Calculated properties

crystal & system & functional & remark & shortest edge of the pseudocubic cell [Å] & middle edge of the pseudocubic cell [Å] & longest edge of the pseudocubic cell [Å] \\
\hline
polar orthorhombic (Pca21) HfO2 with N on 3.12% of the anion sites and compensating vacancies on 1.56% of the O sites & clamped to the polar phase's (001) plane at 0% biaxial strain, in its own lowest orientation, Hf32O61N2 cell & r²SCAN & not checked against measurements & 5.032 & 5.077 & 5.242 \\
Ce:Hf$_{0.5}$Zr$_{0.5}$O$_2$ in the antipolar Pbca phase, 12.5 cation% Ce & ε$_{xx}$ = ε$_{yy}$ = -2% referred to the polar phase's (111) plane, this phase's own lowest-energy orientation, one SQS realization, Hf$_{14}$Zr$_{14}$Ce$_4$O$_{64}$ & PBEsol & not checked against measurements & 5.041 & 5.088 & 5.225 \\
polar orthorhombic HfO$_2$ (space group 29) with cation-site Al at 12.5% and compensating O vacancies on 3.12% of the O sublattice & ε$_{xx}$ = ε$_{yy}$ = 0% referred to the polar phase's (001) plane, this phase's own lowest-energy orientation, one SQS realization, Hf$_{28}$Al$_4$O$_{62}$ & LDA & not checked against measurements & 4.937 & 4.979 & 5.182 \\
monoclinic (P21/c) HfO2 with N on 3.12% of the anion sites and H on 3.12% of the anion sites & stress-free, Hf32O60N2H2 cell & PBEsol & not checked against measurements & 5.107 & 5.166 & 5.279 \\
Sc-W co-doped m-ZrO$_2$ (P21/c), 6.25 cat% Sc and 3.12 cat% W & fully relaxed Zr$_{29}$Sc$_2$WO$_{64}$ supercell, one special quasi-random structure & HSE06 & not checked against measurements & 5.140 & 5.185 & 5.319 \\
lanthanum and phosphorus co-doped HfO$_2$, antipolar orthorhombic phase (Pbca), at 3.12% and 3.12% of cation sites, respectively & fully relaxed Hf$_{30}$LaPO$_{64}$ supercell, one special quasi-random structure & r2SCAN+rVV10 & not checked against measurements & 5.009 & 5.087 & 5.248 \\
antipolar orthorhombic (Pbca) Hf0.25Zr0.75O2 with Gd on 6.25% of the cation sites and compensating vacancies on 1.56% of the O sites & stress-free, one quasi-random Zr23Hf7Gd2O63 cell & PBEsol & not checked against measurements & 5.035 & 5.097 & 5.257 \\
antipolar Pbca phase of ZrO$_2$ with 3.12% cation-site Sc and 1.56% anion-site Cl substitution & fully relaxed Zr$_{31}$ScO$_{63}$Cl supercell, one special quasi-random structure & r2SCAN+rVV10 & not checked against measurements & 5.045 & 5.094 & 5.273 \\
monoclinic HfO$_2$ (P21/c) with Sr on 3.12% of its metal sites, 1.56% of its O sites vacant as charge compensation and an extra 3.12% vacant without it & fully relaxed Hf$_{31}$SrO$_{61}$ supercell, one special quasi-random structure & LDA & not checked against measurements & 5.046 & 5.151 & 5.203 \\
Gd:HfO$_2$ in the antipolar Pbca phase, 6.25 cation% Gd, with compensating V_O on 1.56% of O sites & ε$_{xx}$ = ε$_{yy}$ = -3% referred to the polar phase's (001) plane, this phase's own lowest-energy orientation, one SQS realization, Hf$_{30}$Gd$_2$O$_{63}$ & PBEsol & not checked against measurements & 4.885 & 5.090 & 5.291 \\
polar orthorhombic (Pca21) ZrO$_2$ with Al on 6.25% of the cation sites and Ta on 6.25% of the cation sites & ε$_{xx}$ = ε$_{yy}$ = -2% referred to the polar phase's (001) plane, this phase's own lowest-energy orientation, one SQS realization, Zr$_{28}$Al$_2$Ta$_2$O$_{64}$ & LDA & not checked against measurements & 4.877 & 5.103 & 5.220 \\
t-Hf$_{0.25}$Zr$_{0.75}$O$_2$:Ga (P42/nmc) with 6.25% Ga on the cation sublattice and 1.56% charge-compensating V_O on the O sublattice & fully relaxed Zr$_{23}$Hf$_7$Ga$_2$O$_{63}$ supercell, one special quasi-random structure & LDA & not checked against measurements & 5.014 & 5.018 & 5.098 \\